Calculations on orthorhombic BaRh2Zn3 (space group Cmcm, #63) with r2SCAN yield an absorption of a small sphere in water (400 to 700 nm) of 25 μm²/μm³ and an absorption of a small sphere in water (700 to 1350 nm) of 4.8 μm²/μm³. Calculations on Ca3Rh2Pd2As4 (space group P-3m1) with r2SCAN yield an absorption of a small sphere in water (400 to 700 nm) of 24 μm²/μm³ and an absorption of a small sphere in water (700 to 1350 nm) of 8.7 μm²/μm³. Calculations on orthorhombic Ca3Pd3Al (space group Cmcm, #63) with r2SCAN yield an absorption of a small sphere in water (400 to 700 nm) of 37 μm²/μm³ and an absorption of a small sphere in water (700 to 1350 nm) of 4.8 μm²/μm³. Calculations on NiSn4 (space group Ccce) with r2SCAN yield an absorption of a small sphere in water (400 to 700 nm) of 8.2 μm²/μm³ and an absorption of a small sphere in water (700 to 1350 nm) of 2.6 μm²/μm³. With r2SCAN, we obtain for hexagonal Sc4MgC2Sb (space group P-6m2, #187) an absorption of a small sphere in water (400 to 700 nm) of 23 μm²/μm³ and an absorption of a small sphere in water (700 to 1350 nm) of 6.2 μm²/μm³. Calculations on monoclinic Mo2Pt (space group C2/m, #12) with r2SCAN yield an absorption of a small sphere in water (400 to 700 nm) of 8.2 μm²/μm³ and an absorption of a small sphere in water (700 to 1350 nm) of 2.8 μm²/μm³. Calculations on hexagonal Lu3PtAl3Si2 (space group P-62m, #189) with r2SCAN yield an absorption of a small sphere in water (400 to 700 nm) of 10 μm²/μm³ and an absorption of a small sphere in water (700 to 1350 nm) of 4.5 μm²/μm³. Calculations on tetragonal Ca2AuSn (space group P4/mmm, #123) with r2SCAN yield an absorption of a small sphere in water (400 to 700 nm) of 31 μm²/μm³ and an absorption of a small sphere in water (700 to 1350 nm) of 3.9 μm²/μm³. With r2SCAN, we obtain for rock-salt scandium phosphide an absorption of a small sphere in water (400 to 700 nm) of 13 μm²/μm³ and an absorption of a small sphere in water (700 to 1350 nm) of 3.9 μm²/μm³. Calculations on monoclinic Sr3Ir2Zn4 (space group C2/m, #12) with r2SCAN yield an absorption of a small sphere in water (400 to 700 nm) of 20 μm²/μm³ and an absorption of a small sphere in water (700 to 1350 nm) of 6.7 μm²/μm³. With r2SCAN, we obtain for rhombohedral YHf3Rh4 (space group R-3m, #166) an absorption of a small sphere in water (400 to 700 nm) of 18 μm²/μm³ and an absorption of a small sphere in water (700 to 1350 nm) of 5.3 μm²/μm³. With r2SCAN, we obtain for orthorhombic Sc6Pt2Ga (space group Immm, #71) an absorption of a small sphere in water (400 to 700 nm) of 19 μm²/μm³ and an absorption of a small sphere in water (700 to 1350 nm) of 5.0 μm²/μm³.